Q: What does PBEsol give for Cd₄Se₃Te (P-43m)?
A: The maximum phonon frequency at Γ (simulation cell) is 177.4 cm-1 and the energy of mixing ΔE_mix (reference states: CdTe and CdSe, both in space group F-43m) is 10.59 meV per atom.

Task: estimate the HSE06 result for Ag₂Ba₂Bi₂S₅Se (Pm).
Answer: maximum phonon frequency at Γ (simulation cell) 255.3 cm-1 and energy of mixing ΔE_mix (reference states: BaAgBiSe₃ and BaAgBiS₃, both in space group P21/m) 3.220 meV per atom

Task: estimate the PBEsol result for BrClIRb₃ (Imm2).
Answer: maximum phonon frequency at Γ (simulation cell) 118.5 cm-1 and energy of mixing ΔE_mix (reference states: Rb₃ClBr₂ and Rb₃ClI₂, both in space group Immm) 5.105 meV per atom

Task: estimate the r²SCAN result for AuClCs₂I₂Rb₂ (P2/m).
Answer: maximum phonon frequency at Γ (simulation cell) 116.3 cm-1 and energy of mixing ΔE_mix (reference states: Rb₄AuI₂Cl and Cs₄AuI₂Cl, both in space group P2/m) 11.05 meV per atom

Q: What does rigid-ion Morse (force field) give for Mg₃NiO₄ (Pm-3m) (-1.5% uniaxial strain along [110])?
A: The maximum phonon frequency at Γ (simulation cell) is 708.9 cm-1, the strain energy per atom is 1.809 meV per atom and the applied uniaxial stress (σ > 0 for tension) is -4.131 GPa.

Task: estimate the r²SCAN result for AgLiNaSb (P6₃mc).
Answer: maximum phonon frequency at Γ (simulation cell) 328.7 cm-1

Q: What does MACE-MPA-0 (machine-learned potential) give for AgCu₃Nb₂ (P-6m2)?
A: The maximum phonon frequency at Γ (simulation cell) is 233.7 cm-1 and the energy of mixing ΔE_mix (reference states: NbCu₂ and NbAg₂, both in space group P6/mmm) is 35.02 meV per atom.

Task: estimate the r2SCAN+D3(BJ) result for Nb₂S₅ (P2₁/m).
Answer: maximum phonon frequency at Γ (simulation cell) 541.2 cm-1

Task: estimate the HSE06 result for BeCd₃Se₂Te₂ (Cmm2).
Answer: maximum phonon frequency at Γ (simulation cell) 411.9 cm-1 and energy of mixing ΔE_mix (reference states: BeCd₃Se₄ and BeCd₃Te₄, both in space group P-43m) 17.76 meV per atom

Task: estimate the MACE-MPA-0 (machine-learned potential) result for Au₂CaIn (I4/mmm).
Answer: maximum phonon frequency at Γ (simulation cell) 178.1 cm-1

Task: estimate the MACE-MPA-0 (machine-learned potential) result for InNiSe₂ (P-6m2).
Answer: maximum phonon frequency at Γ (simulation cell) 201.3 cm-1

Task: estimate the r2SCAN+D3(BJ)-ATM result for CdHgS₂ (Pmc2₁).
Answer: maximum phonon frequency at Γ (simulation cell) 296.0 cm-1

Q: What does PBEsol give for Mg₅S₂Se₂Te₂Zn (P1)?
A: The maximum phonon frequency at Γ (simulation cell) is 335.0 cm-1, the energy of mixing ΔE_mix (reference states: Zn₃SSeTe and Mg₃SSeTe, both in space group Cm) is 15.31 meV per atom and the harmonic average of the effective mass of holes over crystal directions is 0.665 m0.

Q: What does PBEsol give for AuFrS (Cmcm)?
A: The maximum phonon frequency at Γ (simulation cell) is 338.5 cm-1.

Task: estimate the r²SCAN result for Cu2TlAlSe2S2 (P1).
Answer: maximum phonon frequency at Γ (simulation cell) 411.7 cm-1 and energy of mixing ΔE_mix (reference states: Cu₂TlAlSe₄ and Cu₂TlAlS₄, both in space group I-4) 2.093 meV per atom

Task: estimate the PET-MAD-S 1.6 (machine-learned potential) result for Au₄Sc (I4/m).
Answer: maximum phonon frequency at Γ (simulation cell) 211.5 cm-1

Q: What does HSE06 give for Al₂Ca₃Se₆ (R3)?
A: The maximum phonon frequency at Γ (simulation cell) is 412.8 cm-1.

Q: What does PBEsol give for Ca2ScNbO6 (Fm-3m)?
A: The maximum phonon frequency at Γ (simulation cell) is 890.8 cm-1.

Task: estimate the PET-MAD-S 1.6+D3(BJ) (machine-learned potential) result for BiSb3S4F4 (Pm).
Answer: maximum phonon frequency at Γ (simulation cell) 345.6 cm-1

Q: What does r²SCAN give for chalcopyrite AlGaP₂?
A: The maximum phonon frequency at Γ (simulation cell) is 445.1 cm-1.

Q: What does r²SCAN give for CdHg₃Se₂Te₂ (C2)?
A: The maximum phonon frequency at Γ (simulation cell) is 176.1 cm-1 and the energy of mixing ΔE_mix (reference states: CdHg₃Se₄ and CdHg₃Te₄, both in space group I-42m) is 5.884 meV per atom.

Q: What does PET-MAD-S 1.6 (machine-learned potential) give for HgPb₂S₆Sn₃ (P-31m)?
A: The maximum phonon frequency at Γ (simulation cell) is 229.2 cm-1.

Task: estimate the r²SCAN result for BrCdLaO₂ (I4mm).
Answer: maximum phonon frequency at Γ (simulation cell) 556.7 cm-1

Q: What does PET-OMat-S (machine-learned potential) give for CuHfTa₂ (P4/mmm)?
A: The maximum phonon frequency at Γ (simulation cell) is 180.7 cm-1.

Q: What does r2SCAN+D3(BJ) give for InLaO₃ (R-3c)?
A: The maximum phonon frequency at Γ (simulation cell) is 657.3 cm-1.

Task: estimate the r2SCAN+D3(BJ) result for Sc3InO4Cl2Br2 (Fmm2).
Answer: maximum phonon frequency at Γ (simulation cell) 639.0 cm-1 and energy of mixing ΔE_mix (reference states: Sc₂O₂ClBr and In₂O₂ClBr, both in space group Pmm2) 19.02 meV per atom

Task: estimate the SevenNet-0+D3(BJ) (machine-learned potential) result for InO₃Y (Cm).
Answer: maximum phonon frequency at Γ (simulation cell) 598.8 cm-1 and energy of mixing ΔE_mix (reference states: Y₂O₃ and In₂O₃, both in space group C2/m) 12.33 meV per atom

Task: estimate the r²SCAN result for Pb2SbAsO4I2 (Amm2).
Answer: maximum phonon frequency at Γ (simulation cell) 568.9 cm-1

Q: What does r²SCAN give for AlAsGa₃PSb₂ (Pm)?
A: The maximum phonon frequency at Γ (simulation cell) is 407.3 cm-1 and the energy of mixing ΔE_mix (reference states: Ga₃AlAsSb₃ and Ga₃AlAsP₃, both in space group Pmm2) is 19.33 meV per atom.

Q: What does PET-OMAD-S (machine-learned potential) give for Pt₅Si (P-1)?
A: The maximum phonon frequency at Γ (simulation cell) is 372.6 cm-1.

Q: What does MACE-MPA-0 (machine-learned potential) give for Mn2SnSi (Cmmm) (remark: doubtful: it relaxed to a cell whose proportions differ from the given one's by over 8%)?
A: The maximum phonon frequency at Γ (simulation cell) is 258.1 cm-1.

Task: estimate the r²SCAN result for CdMg₂S₂Te₃Zn₂ (Cm).
Answer: maximum phonon frequency at Γ (simulation cell) 345.4 cm-1 and energy of mixing ΔE_mix (reference states: CdZn₄S₂Te₃ and CdMg₄S₂Te₃, both in space group Cm) 27.19 meV per atom